First-principles data

| compound | space group | case | method | remark | surface energy [J/m2] | experiment |
|---|---|---|---|---|---|---|
| cubic TiPtPb | F-43m, #216 | (100) face | r2SCAN meta-GGA | may be polar | 1.82 | - |
| tetragonal KSn2Br5 | I4/mcm, #140 | (101) face | r2SCAN+rVV10 | - | 0.22 | - |
| orthorhombic Rb3ReO5 | P212121, #19 | (010) face | r2SCAN meta-GGA | - | 0.15 | - |
| 3C-SiC | F-43m | (100) surface | r2SCAN+rVV10 | may be polar | 3.79 | SiC (phase not stated): mean surface energy 2.8 J/m² (ceramic) |
| Cs4Dy3BiS8 | R-3m | (01-15) surface | r2SCAN meta-GGA | - | 0.43 | - |
| trigonal CaTiTeO6 | P312, #149 | (10-11) face | r2SCAN meta-GGA | may be polar | 1.04 | - |
| triclinic MgAl2Ti3O10 | P-1, #2 | (21-4) face | r2SCAN meta-GGA | - | 1.35 | - |
| BiAsTe3 | R3m | (11-20) surface | r2SCAN+rVV10 | - | 0.46 | - |
| Hf3TiO8 | I-42m | (001) surface | r2SCAN meta-GGA | - | 1.33 | - |
| K2RuSnH6 | Fm-3m | (210) surface | r2SCAN meta-GGA | perhaps lowered by a distortion | 0.20 | - |
| monoclinic AgGaSi2As2P2 | C2, #5 | (101) face | r2SCAN meta-GGA | may be polar | 0.71 | - |
| orthorhombic K5Sr2O2 | Cmcm, #63 | (010) face, different surface termination | r2SCAN meta-GGA | - | 0.13 | - |
| triclinic HgCd3Sb3As2P3 | P1, #1 | (2-11) face | r2SCAN meta-GGA | may be polar | 0.50 | - |
| NaLiCa4Sb2O2 | I4/mmm | (112) surface | r2SCAN+rVV10 | - | 1.09 | - |
| tetragonal Hg2GeSiP4 | I-4, #82 | (100) face | r2SCAN meta-GGA | - | 0.76 | - |
| tetragonal Co2Pt3 | I4/mmm, #139 | (105) face | r2SCAN meta-GGA | - | 1.79 | - |
| monoclinic FeSi3 | P21/m, #11 | (010) face, spin-paired calculation | r2SCAN meta-GGA | - | 1.61 | - |
| hexagonal TbGa3 | P63/mmc, #194 | (10-10) face | r2SCAN meta-GGA | - | 1.03 | - |
| cubic ZrO | Pm-3m, #221 | (310) face | r2SCAN meta-GGA | - | 1.37 | - |
| sillenite-type Bi12SiO20 | - | (310) face | r2SCAN meta-GGA | - | 0.56 | - |
| tetragonal Pt5AgP | P4/mmm, #123 | (112) face | r2SCAN+rVV10 | - | 1.75 | - |
| Sc3MoO6 | R-3 | (0001) surface | r2SCAN+U | - | 1.51 | - |
| cubic Pd2InSn | Fm-3m, #225 | (110) face | r2SCAN meta-GGA | - | 0.63 | - |
| rhombohedral NaSc2PS2 | R-3m, #166 | (01-18) face | r2SCAN+rVV10 | - | 0.76 | - |